compound	space group	case	functional	remark	result
In2SnGeTe4	P2/m	Si substituting for Ge, 1 in 4	DFT (LDA)	-	N(E) within ~0.4 eV of E_F 0.412 states/eV per atom
Au3Cu2	I4/mmm	-	DFT (r2SCAN)	doubtful	N(E) within ~0.4 eV of E_F 0.252 states/eV per atom
Nb6RuIn	Pm-3	-	DFT (LDA)	-	N(E) within ~0.4 eV of E_F 0.817 states/eV per atom
SrAuAs	P-6m2	As_Au^{0}, 24 atoms/cell	DFT-PBEsol	-	N(E) within ~0.4 eV of E_F 0.239 states/eV per atom
Y2MnGa8	Cmmm	La_Y, sublattice concentration 1/6	v2-sregTM	-	N(E) within ~0.4 eV of E_F 0.448 states/eV per atom; spin polarization near the Fermi level -25.88 %; total spin magnetic moment of the cell 5.499 μB; maximum local spin moment 2.045 μB
MgRu2Ge2	P4/mbm	Fe_Ru, sublattice concentration 1/12	r2SCAN+rVV10	-	N(E) within ~0.4 eV of E_F 0.370 states/eV per atom
Ta3WCu4Al4	Cm	Ti_Ta (next to 7 Al, 5 Cu, 1 Ta and 3 W), sublattice concentration 1/9	optPBE-vdW	-	N(E) within ~0.4 eV of E_F 0.481 states/eV per atom
Hf4Co7Ge6	Im-3m	W_Co (6-fold site), sublattice concentration 1/14	hybrid DFT (HSE06)	-	N(E) within ~0.4 eV of E_F 0.279 states/eV per atom
antiperovskite Ni3ZnC	-	Si_C, sublattice concentration 1/8	HSE12s	-	N(E) within ~0.4 eV of E_F 0.337 states/eV per atom
ScHfZr2N	P2/m	Bi substituting for Sc, 1 in 6	hybrid DFT (HSE06)	doubtful: the cells may differ in a second way, such as a distortion that only some of them made, so their differences needn't come from the stated change	N(E) within ~0.4 eV of E_F 0.622 states/eV per atom
Ti3In	Pm-3n	Va_In^{0}, 32 atoms/cell	HISS	-	N(E) within ~0.4 eV of E_F 0.940 states/eV per atom
CaYPt4Sn2	P-6m2	-	r2SCAN+SOC	-	N(E) within ~0.4 eV of E_F 0.466 states/eV per atom